First-principles data

Task: estimate the r²SCAN with spin–orbit coupling result for FePd2 (Immm).
Answer: Fe orbital moment for magnetization along the c axis 0.066 μB, Pd orbital moment for magnetization along the c axis 0.033 μB, m_orb(Fe) for M ∥ b 0.057 μB and m_orb(Pd) for M ∥ b 0.026 μB

Task: estimate the r²SCAN result for the 193Ir Mössbauer spectrum of IrCu2Zn5 (I4/mmm).
Answer: Mössbauer quadrupole splitting of iridium -0.27 mm/s, principal EFG component Vzz at the Ir site -1.77 ×10²¹ V/m² and (Vxx − Vyy)/Vzz at the Ir site 0.00